First-principles data

Within r2SCAN, rhombohedral CoPd2Ag (R-3m) is found to have an EFG Vzz (Co) of -0.46 ×10²¹ V/m², a quadrupole asymmetry parameter for cobalt of 0.00, an unsigned quadrupole coupling constant (QCC) of Co of 4.64 MHz, a Co NQR frequency ν_NQR (highest line) of 0.993 MHz, an EFG Vzz (Pd) of 5.42 ×10²¹ V/m² and a quadrupole asymmetry parameter for palladium of 0.00.
tetragonal Ti6FeCo (I4/mmm) was studied in r2SCAN, where its EFG Vzz (Fe) equals -1.49 ×10²¹ V/m², its quadrupole asymmetry parameter for iron equals 0.00, its EFG Vzz (Co) equals -1.14 ×10²¹ V/m², its quadrupole asymmetry parameter for cobalt equals 0.00, its unsigned quadrupole coupling constant (QCC) of Co equals 11.5 MHz and its Co NQR frequency ν_NQR (highest line) equals 2.47 MHz.